With rVV10, we obtain for C8H8Sb2Se2 [C2/c] (at 3 GPa) a V/N of 12.0 Å^3/atom.
With AM05, we obtain for CsCdCoH6 [P312, #149] (under 12 GPa) a V/N of 10.7 Å^3/atom.